Calculated properties

Task: estimate the revPBE+D3(BJ) result for AuBi4 [Ccce] (on the lattice of AuSn4) (remark: doubtful).
Answer: mean density of states in a window of roughly ±0.2 eV centred on E_F 0.473 states/eV per atom